Simulation summary

With r2SCAN, we obtain for KNaCuSi4O10 (P-1) an elastic constant C45 of -4.9 GPa, an elastic constant C46 of 0.5 GPa and an elastic constant C56 of -1.0 GPa.

With r2SCAN, we obtain for CuGd3O6 (No. 2) an elastic constant C45 of 8.2 GPa, an elastic constant C46 of -3.2 GPa and an elastic constant C56 of -7.7 GPa.

With r2SCAN, we obtain for CrSi6V2 (No. 21) an elastic constant C44 of 151 GPa, an elastic constant C55 of 152 GPa and an elastic constant C66 of 177 GPa.

With r2SCAN, we obtain for Mo2V7 (No. 12) an elastic constant C11 of 285 GPa, an elastic constant C12 of 139 GPa, an elastic constant C13 of 167 GPa, an elastic constant C22 of 310 GPa, an elastic constant C23 of 141 GPa and an elastic constant C33 of 297 GPa.